Compound; Case; Method; Shortest bond from adsorbate O to surface Co [Å]
atomic O/Co(0001), clean surface; θ = 1.19 nm⁻²; r2SCAN+rVV10; 1.84